Simulation summary

DFT (r2SCAN) run on hexagonal YGaO3 (No. 185) finished: vibrational free energy at 50 K = 65 meV atom⁻¹, vibrational free energy at 100 K = 64 meV atom⁻¹, vibrational free energy at 200 K = 56 meV atom⁻¹, vibrational free energy at 298 K = 40 meV atom⁻¹, vibrational free energy at 600 K = -43 meV atom⁻¹, vibrational free energy at 1000 K = -210 meV atom⁻¹
r2SCAN+U+rVV10 run on CdI2-type MnI2 finished: vibrational free energy at 50 K = 16 meV atom⁻¹, vibrational free energy at 100 K = 8 meV atom⁻¹, vibrational free energy at 200 K = -23 meV atom⁻¹, vibrational free energy at 298 K = -66 meV atom⁻¹, vibrational free energy at 600 K = -242 meV atom⁻¹, vibrational free energy at 1000 K = -536 meV atom⁻¹